With r2SCAN+rVV10, we obtain for CoCp(CO)2 adsorbed on a free monolayer of h-BN (coverage 0.74 per nm², intact) a shortest nonbonded O···B distance between adsorbate O and surface B of 3.08 Å, a largest change in d(Co–C) from the free to the adsorbed molecule of -0.030 Å and a largest Δd(C-C) on adsorption of -0.017 Å.